Ti3TaN4 (space group Pm-3m) / DFT (r2SCAN) / density ρ: 8.06 g/cm^3 / formation energy ΔEcp relative to the most competing phases: 64 meV atom⁻¹ / cohesive energy: 6.88 eV atom⁻¹ / density of states at the Fermi level: 0.42 per eV per atom
Mg4N4OSr3 (space group C2/m) / DFT (r2SCAN) / density ρ: 4.00 g/cm^3 / formation energy ΔEcp relative to the most competing phases: 31 meV atom⁻¹ / cohesive energy: 4.04 eV atom⁻¹
beta-Ta (space group P42/mnm) / DFT-PBEsol / density ρ: 16.63 g/cm^3 / formation energy ΔEcp relative to the most competing phases: 13 meV atom⁻¹ / density of states at the Fermi level: 0.82 per eV per atom [measured: density 16.326 g/cm³ (β)]
BaPtSn2 (space group Cmcm) / DFT (r2SCAN) / density ρ: 8.58 g/cm^3 / formation energy ΔEcp relative to the most competing phases: -1 meV atom⁻¹ / cohesive energy: 4.38 eV atom⁻¹ / density of states at the Fermi level: 0.37 per eV per atom
CF6NS3Sb (space group P-1) / r²SCAN+rVV10 / density ρ: 3.18 g/cm^3 / formation energy ΔEcp relative to the most competing phases: 87 meV atom⁻¹ / cohesive energy: 3.85 eV atom⁻¹
Al5As3Se3 (space group Pmc21) / r²SCAN+rVV10 / density ρ: 3.77 g/cm^3 / formation energy ΔEcp relative to the most competing phases: 11 meV atom⁻¹ / cohesive energy: 4.05 eV atom⁻¹
AlGaLa2N4 (space group I-4) / DFT (r2SCAN) / density ρ: 6.25 g/cm^3 / formation energy ΔEcp relative to the most competing phases: 161 meV atom⁻¹ / cohesive energy: 5.38 eV atom⁻¹
V2O3(SO4)2 (space group R32) / r²SCAN+rVV10 / density ρ: 3.29 g/cm^3 / cohesive energy: 4.99 eV atom⁻¹
Hf5Hg4N4 (space group P-3m1) / DFT (r2SCAN) / density ρ: 13.84 g/cm^3 / cohesive energy: 5.22 eV atom⁻¹ / density of states at the Fermi level: 0.353 per eV per atom
C8Ge3Mo6Ti2V2Zn (space group Aem2) / DFT (r2SCAN) / density ρ: 7.42 g/cm^3 / formation energy ΔEcp relative to the most competing phases: 71 meV atom⁻¹ / cohesive energy: 6.09 eV atom⁻¹ / density of states at the Fermi level: 0.32 per eV per atom
Pt4Y3 (space group R-3) / MS2 / density ρ: 12.31 g/cm^3 / density of states at the Fermi level: 0.36 per eV per atom
TlSe-type GaInTe2 / r²SCAN+rVV10 / density ρ: 6.12 g/cm^3 / formation energy ΔEcp relative to the most competing phases: 79 meV atom⁻¹ / cohesive energy: 3.02 eV atom⁻¹ / density of states at the Fermi level: 0.05 per eV per atom
C2Lu3 (space group C2/m) / DFT (r2SCAN) / density ρ: 9.93 g/cm^3 / formation energy ΔEcp relative to the most competing phases: 15 meV atom⁻¹ / cohesive energy: 6.13 eV atom⁻¹ / density of states at the Fermi level: 0.15 per eV per atom
Ba3KSbTe2 (space group Cc) / r²SCAN+rVV10 / density ρ: 4.87 g/cm^3 / formation energy ΔEcp relative to the most competing phases: 22 meV atom⁻¹ / cohesive energy: 3.83 eV atom⁻¹
Ba9Hg2Se9 (space group I4/mmm) / r²SCAN+rVV10 / density ρ: 5.58 g/cm^3 / formation energy ΔEcp relative to the most competing phases: 37 meV atom⁻¹ / cohesive energy: 4.41 eV atom⁻¹
Y2CdSe4 (space group Pnma) / r²SCAN+rVV10 / density ρ: 5.11 g/cm^3 / formation energy ΔEcp relative to the most competing phases: 23 meV atom⁻¹ / cohesive energy: 4.73 eV atom⁻¹
BNO2PtSr3 (space group P4/nmm) / r²SCAN+rVV10 / density ρ: 6.67 g/cm^3 / formation energy ΔEcp relative to the most competing phases: 37 meV atom⁻¹ / cohesive energy: 5.64 eV atom⁻¹ / density of states at the Fermi level: 0.06 per eV per atom
BiRh2Y5 (space group I4/mcm) / DFT (r2SCAN) / density ρ: 6.89 g/cm^3 / formation energy ΔEcp relative to the most competing phases: 25 meV atom⁻¹ / cohesive energy: 4.99 eV atom⁻¹ / density of states at the Fermi level: 0.80 per eV per atom
3R-CuGaO2 / r²SCAN+U+rVV10 / density ρ: 6.34 g/cm^3 / formation energy ΔEcp relative to the most competing phases: -33 meV atom⁻¹ [measured: density 6.034 g/cm³ (X-ray)]
Rb6C32Te9 (space group Pmm2) / r²SCAN+rVV10 / density ρ: 3.51 g/cm^3 / formation energy ΔEcp relative to the most competing phases: 42 meV atom⁻¹ / cohesive energy: 6.07 eV atom⁻¹ / density of states at the Fermi level: 0.10 per eV per atom
BaLaSb3TeTh2 (space group P4/mmm) / DFT (r2SCAN) / density ρ: 7.30 g/cm^3 / formation energy ΔEcp relative to the most competing phases: 110 meV atom⁻¹ / cohesive energy: 4.83 eV atom⁻¹ / density of states at the Fermi level: 0.41 per eV per atom
La2AcWO6Cl3 (space group P21/m) / r²SCAN+rVV10 / density ρ: 6.94 g/cm^3 / cohesive energy: 6.51 eV atom⁻¹
rock-salt VC (space group Fm-3m) / DFT-PBEsol / density ρ: 5.99 g/cm^3 / formation energy ΔEcp relative to the most competing phases: 68 meV atom⁻¹ / density of states at the Fermi level: 0.54 per eV per atom [measured: density 5.71 g/cm³ (cubic, theoretical (fully dense))]
MnNi2 (space group C2/m) / DFT (r2SCAN) / density ρ: 8.38 g/cm^3 / formation energy ΔEcp relative to the most competing phases: 32 meV atom⁻¹ / cohesive energy: 4.38 eV atom⁻¹ / density of states at the Fermi level: 0.57 per eV per atom
Cu3Pd12S7Sn (space group R3m) / r²SCANh / density ρ: 8.35 g/cm^3 / formation energy ΔEcp relative to the most competing phases: 98 meV atom⁻¹
CdH2O4Pt (space group C2/m) / r²SCAN+rVV10 / density ρ: 7.31 g/cm^3 / formation energy ΔEcp relative to the most competing phases: 9 meV atom⁻¹ / cohesive energy: 3.95 eV atom⁻¹
kravtsovite (Ag2PdS) / DFT (r2SCAN) / density ρ: 8.46 g/cm^3 / cohesive energy: 3.39 eV atom⁻¹ / density of states at the Fermi level: 0.102 per eV per atom
α-PbO2-type SnO2 (space group Pbcn), no spin / r²SCAN+rVV10 / density ρ: 7.07 g/cm^3 / cohesive energy: 4.95 eV atom⁻¹ [measured: SnO2 (cassiterite, P42/mnm): density 6.99 g/cm³ (gem-quality mineral); SnO2 (rutile, P42/mnm): cohesive energy 330 kcal/mol, or 4.77 eV per atom]
Mg15O16Zn (space group Im-3m) / r²SCAN+rVV10 / density ρ: 3.85 g/cm^3 / formation energy ΔEcp relative to the most competing phases: 4 meV atom⁻¹ / cohesive energy: 5.26 eV atom⁻¹
Cd3Pt5 (space group Cmmm) / DFT (r2SCAN) / density ρ: 16.49 g/cm^3 / formation energy ΔEcp relative to the most competing phases: 7 meV atom⁻¹ / cohesive energy: 4.27 eV atom⁻¹ / density of states at the Fermi level: 0.58 per eV per atom
Cs7SiAs7SeS14 (space group P1) / r²SCAN+rVV10 / density ρ: 3.51 g/cm^3 / formation energy ΔEcp relative to the most competing phases: 50 meV atom⁻¹ / cohesive energy: 3.37 eV atom⁻¹
Am2O5Sr2 (space group Cmcm) / DFT (r2SCAN) / density ρ: 8.29 g/cm^3 / formation energy ΔEcp relative to the most competing phases: 65 meV atom⁻¹ / cohesive energy: 5.53 eV atom⁻¹